DFT results

Within DFT (PBE), the (110) surface of MoNiSi in F-43m (7.9 Å film) is found to have a magnetization M of 0.2 μB per atom.